When Sc3TaCo4 (P4/mmm, tetragonal) is calculated with PBEsol+DMFT, the maximum long-time d-shell magnetic moment in the paramagnetic phase is 0.367 Bohr magnetons and the max. instantaneous d moment is 1.465 Bohr magnetons.

When a neutral Hf vacancy (next to 3 S and 3 Se) in Hf2VS3Se3 (P1, triclinic) (supercell size: 36 atoms) is calculated with PBEsol+DMFT, the maximum long-time d-shell magnetic moment in the paramagnetic phase is 0.273 Bohr magnetons and the max. instantaneous d moment is 1.819 Bohr magnetons.

We ran PBEsol+DMFT on Fe2HfF8 (I-42m, tetragonal) and found that its maximum long-time d-shell magnetic moment in the paramagnetic phase is 3.927 Bohr magnetons and its max. instantaneous d moment is 3.936 Bohr magnetons.

When a neutral Rh vacancy (11-fold site) in SrRh6Sn3As (P-6m2, hexagonal) (supercell size: 33 atoms) is calculated with PBEsol+DMFT, the maximum long-time d-shell magnetic moment in the paramagnetic phase is 0.051 Bohr magnetons and the max. instantaneous d moment is 1.172 Bohr magnetons.

When neutral As on the Rh site in ZrRhAs (F-43m, cubic) (supercell size: 24 atoms) is calculated with PBEsol+DMFT, the maximum long-time d-shell magnetic moment in the paramagnetic phase is 0.039 Bohr magnetons and the max. instantaneous d moment is 1.194 Bohr magnetons.

We ran PBEsol+DMFT on a neutral Sr vacancy (site 2 of 2) in Sr4FeSbO8 (Cmmm, orthorhombic) (supercell size: 28 atoms) (remark: not the ground state) and found that its maximum long-time d-shell magnetic moment in the paramagnetic phase is 3.863 Bohr magnetons and its max. instantaneous d moment is 3.979 Bohr magnetons.

We ran PBEsol+DMFT on the (001) face of Rh2Ni (Pmmn, orthorhombic) (15.5 Å thick layer) and found that its maximum long-time d-shell magnetic moment in the paramagnetic phase is 0.302 Bohr magnetons, its max. instantaneous d moment is 1.351 Bohr magnetons and its quasiparticle mass renormalisation is 1.557.

We ran PBEsol+DMFT on neutral Ni on the Ag site (site 1 of 2) in PtNi2Ag3O6 (C2/m, monoclinic) (supercell size: 36 atoms) and found that its maximum long-time d-shell magnetic moment in the paramagnetic phase is 1.818 Bohr magnetons and its max. instantaneous d moment is 1.891 Bohr magnetons.

We ran PBEsol+DMFT on a Be-on-Si substitution in Co2AlSi2 (P-3m1, trigonal) (16.7% Be doping) and found that its maximum long-time d-shell magnetic moment in the paramagnetic phase is 0.094 Bohr magnetons and its max. instantaneous d moment is 1.299 Bohr magnetons.

We ran PBEsol+DMFT on the (001) face of V4SiSe8 (F-43m, cubic) (10.0 Å thick layer) and found that its maximum long-time d-shell magnetic moment in the paramagnetic phase is 0.965 Bohr magnetons, its max. instantaneous d moment is 2.029 Bohr magnetons and its quasiparticle mass renormalisation is 2.197.

When MoCo4 (C2/m) is calculated with PBEsol+DMFT, the maximum long-time d-shell magnetic moment in the paramagnetic phase is 0.474 Bohr magnetons, the max. instantaneous d moment is 1.778 Bohr magnetons and the quasiparticle mass renormalisation is 1.765.

When CrHfAs2 (P-3m1, trigonal) is calculated with PBEsol+DMFT, the maximum long-time d-shell magnetic moment in the paramagnetic phase is 3.265 Bohr magnetons and the max. instantaneous d moment is 3.520 Bohr magnetons.